transition-state theory on rev-vdW-DF2//r2SCAN+rVV10 gives the reaction pyridine → C5H5N(H)* (in which the surface's O-H bond parts, with what it took from the surface in brackets) on amorphous MoO₃ slab with a surface OH density of 4.1 per nm², modeling the native oxide on molybdenum (1.46 nm² cell, gas at 10 Pa) (remark: this method missed its lab check on sticking probabilities; no saddle was found; one patch of a glass that a learned potential made) a log10 of the site-normalized forward reaction rate in s⁻¹ at 250 °C, treating the reaction as irreversible of 4.4.
HSE06 hybrid DFT gives Te on C's site in C (Fd-3m) a zero-phonon line for hole capture in charge state +1 of 3.14 eV, a lattice relaxation energy for hole capture by the +1 charge state of 0.60 eV, an average vibrational quantum for hole capture by a center of charge +1 of 96 meV, a lower bound on the Huang–Rhys factor S for hole capture in charge state +1 of 6.2, a classical hole capture barrier (q = +1) of 2.71 eV and an emission peak energy for radiative hole capture in charge state +1 of 2.55 eV.
scalar-relativistic PBE0 predicts that an isolated Co⁰–I⁰ atom pair (lowest electronic state found, head-on collision, by centre-of-mass energy) (remark: not checked against measurements) has a distance of closest approach r_0 at E = 1000 eV of 0.623 Å and a distance of closest approach r_0 at E = 3000 eV of 0.4493 Å.
ωB97M-V//ωB97X-D3(BJ) predicts that gaseous IrF2Cl2 (name: dichlorodifluoroiridium) (remark: a ground state's spin is unsure; spin-contaminated) has a ΔE_relax (cation, neutral geometry → cation geometry) of -0.62 eV.
r2SCAN+rVV10 gives wz-AlN:Zn,Ti with 8.33% Zn and 8.33% Ti as percentages of all cation sites ((0001) film at 0% biaxial strain, one quasi-random Al40Zn4Ti4N48 cell, single domain) (remark: not checked against measurements) an e33 piezoelectric coefficient of 1.74 C/m², an e31 piezoelectric coefficient of -0.59 C/m², an e15 piezoelectric coefficient of -0.27 C/m² and a thin-film piezoelectric stress constant e31,f (clamped) of -1.20 C/m².
r2SCAN+rVV10 predicts that H2 adsorbed on a full inhibitor layer of (dimethylamino)trimethylsilane (bound by SiMe3(NMe2) + H* → SiC3H9* + C2H7N; 2.0 per nm²) on β-Si3N4(0001) with 6.0 OH and 6.0 NH per nm² (1.50 nm² cell) (remark: this method missed its lab check on layers' densities and losses; the slab has a lower form) has an adsorption energy for molecular (undissociated) adsorption, negative if favorable of -0.02 eV.
r2SCAN-D4//PBE0-D3(BJ) predicts that the gas-phase reaction SiCl3N(C(CH3)(NCH(CH3)2))(CH(CH3)2) → SiCl3N(C(CH3)(NCHCH3))(CH(CH3)2) + CH3 (remark: not checked against measurements) has a ΔH_rxn at 298 K of 276.8 kJ/mol.
transition-state theory on r2SCAN+rVV10 gives the reaction B-O + H2O → B-OH + H-O of one molecule with one B-O bond in borosilicate glass with four B to 15 Si (modelled as Si30B8O72) (at one 1.36 Å bond picked as typical, with the attacked B bonded to 3 O, and the leaving O to 1 B and 1 Si at an angle of 150° to the bond) (remark: not checked against measurements; the glass is a bond-switching model; may be several orders of magnitude too high; no tunnelling or back reaction) a log₁₀ of the elementary-step rate constant in s⁻¹ once the molecule has reached the bond, at 25 °C of -4.3 and a log10 per-bond rate (s⁻¹, equilibrated with 1 bar of gas, 25 °C) of -4.6.
r2SCAN meta-GGA predicts that an O atom (bonded to 1 In, 1 Ga and 1 Zn; 3.71 Å from the defect) at an O vacancy holding one H (charge -1; as H on metal; the missing O was bonded to 2 In, 1 Ga and 1 Zn; nearest metals In at 2.0 Å, Zn at 2.0 Å, Ga at 2.5 Å, In at 2.6 Å and Zn at 3.1 Å) in a-InGaZnO (In:Ga:Zn = 1:3:6) (remark: not checked against measurements; a learned potential made the glass; the structure isn't a minimum in HSE06; metals trap two of the electrons, and in HSE06 such forms are almost never as stable as charge +1; includes a lasting rearrangement of the glass; without the cell's charged background, about 0.2 eV higher per unit of positive charge; with the core hole its sign may differ) has an O 1s XPS binding energy shift (initial-state approximation) referenced to the mean of all O sites in the defect-free film of -0.25 eV and an initial-state chemical shift of the O 1s XPS binding energy from the same atom's defect-free value of 0.05 eV.
r2SCAN meta-GGA predicts that an O atom (bonded to 2 In and 2 Ga; 3.70 Å from the defect) at interstitial H (charge -1; as a hydroxyl; nearest metals Ga at 2.5 Å, In at 2.6 Å, Ga at 2.7 Å, In at 2.7 Å and In at 3.5 Å) in amorphous In-Ga mixed oxide with a molar In-to-Ga ratio of 1:2 (remark: not checked against measurements; a learned potential made the glass; metals trap two of the electrons, and in HSE06 such forms are almost never as stable as charge +1; includes a lasting rearrangement of the glass; without the cell's charged background, about 0.2 eV higher per unit of positive charge; with the core hole its sign may differ) has an O 1s XPS binding energy shift (initial-state approximation) referenced to the mean of all O sites in the defect-free film of -0.39 eV and an initial-state chemical shift of the O 1s XPS binding energy from the same atom's defect-free value of -0.37 eV.
LC-ωPBE-D3(BJ)/SMD//B3LYP-D4 predicts that the aqueous cleavage of the Si-N bond of Si(NH2)2-NH in the ring Si(NH2)2NH(SiH2NH) (a cluster model of silicon nitride) by water (3 further explicit waters, in pure water, associative path) (remark: this method missed its lab check) has a ΔG_RC relative to isolated reactants (T = 25 °C) of 14.4 kJ/mol, a Gibbs free energy of the first transition state (Si-O bond formation and H transfer) relative to the separated reactants at 25 °C of 69.7 kJ/mol, a ΔG(INT1, adduct) at 25 °C relative to separated reactants of -23.5 kJ/mol, a ΔG of TS2 vs. separated reactants (H transfer, 25 °C) of -15.0 kJ/mol, a Gibbs free energy of the second intermediate (adduct) relative to the separated reactants at 25 °C of -22.9 kJ/mol and a Gibbs free energy of the product complex relative to the separated reactants at 25 °C of -103.7 kJ/mol.
ωB97M-V//ωB97X-D3(BJ) gives the reaction CCl₃O(g) + e⁻ → COCl₂(g) + Cl⁻(g) (parent molecule: trichloromethoxy radical) (remark: not checked against measurements) a minimum energy thermochemically required for the reaction at 0 K of -4.22 eV.
r2SCAN+rVV10//rev-vdW-DF2 predicts that the reaction Rh(acac)(CO)* → Rh(acac)* + CO* on Si-terminated MnP-type RhSi(011) (axes b < a < c) (acac: acetylacetonate) (remark: the same calculation in rev-vdW-DF2 missed its lab check) has an E_TS − E_IS, with the adsorbed reactant as initial state of 1.05 eV.
transition-state theory on optB88-vdW//r2SCAN+rVV10 gives the reaction N-H* + HfCp(OMe)3 → N-Hf(C5H5)(OMe)2* + MeOH (HfCp(OMe)3 = (cyclopentadienyl)trimethoxohafnium) on AlN(0001), with NH2 on three in four of the top Al atoms and NH3 on the rest (1.00 nm² cell, gas at 10 Pa) (remark: r2SCAN+rVV10 missed its lab check on sticking probabilities; a lower path may exist; the polar slab has an unscreened field) a log10 of the net turnover frequency in s⁻¹ at 150 °C, neglecting competing reactions of -10.3, a log10 of the net turnover frequency in s⁻¹ at 250 °C, neglecting competing reactions of -9.4, a log10 of the net turnover frequency in s⁻¹ at 350 °C, neglecting competing reactions of -8.7 and a log10 of the net turnover frequency in s⁻¹ at 450 °C, neglecting competing reactions of -8.2.
r2SCAN+rVV10//rev-vdW-DF2 gives cyclo[C(CC)CCH(O)CHCHCH] adsorbed on Mo(111) (remark: the same calculation in rev-vdW-DF2 missed its lab check) a reaction energy to form it from the gases CH₄, H₂O and H₂ of 7.76 eV.
r2SCAN+rVV10 predicts that a parallel bilayer of MgCl2 on H-MoTe2 in AbA BcA stacking (sites lettered from the bottom, anions in capitals, strained to a common lattice) (remark: not checked against measurements) has a distance from the top atomic plane of the lower layer to the bottom atomic plane of the upper layer of 3.460 Å, an out-of-plane potential difference (top minus bottom, in vacuum) of 162.4 mV, an interlayer shear mode frequency in the rigid-layer approximation of 16.7 cm^-1, a rigid-layer LBM frequency of 33.8 cm^-1 and a transferred electron density Δn (bottom layer → top layer) of -3.51 ×10¹² cm⁻².